r2SCAN ΔSCF on r2SCAN+rVV10 geometries run on α-cristobalite SiO2(101) with 4.9 Q³ silanols/nm², O atom (in C6H20HfLaN3O2; bonded to 2 H and La; donating an H bond to O) of the adsorbed product of the step La-O-H* + Hf(NMe2)4 → La-O-Hf(NMe2)3* + HNMe2 (earlier: LaCp3 binds at O-H and loses Cp as CpH, then H2O replaces the grafted group's Cp with OH, releasing CpH (twice)), coverage 0.61 per nm² (remark: its lab check passed, but had no case like this; the product may have lower forms) finished: initial-state part of the O 1s shift (relative to the substrate's own line) = 0.77 eV